Calculated properties

| crystal | space group | system | functional | remark | computed largest gap near E$_F$ [eV] | computed energy gap between occupied and unoccupied states [eV] | total magnetic moment per cell [Bohr magnetons] | max. atomic spin moment m$_s$ [Bohr magnetons] |
|---|---|---|---|---|---|---|---|---|
| Zr$_6$Si$_2$O$_{15}$F | P1 | close pair | HSE03 | doubtful: a hybrid seldom loses a moment, so this one has probably kept a false state from its start | 4.203 | 0.630 | 0.000 | 0.469 |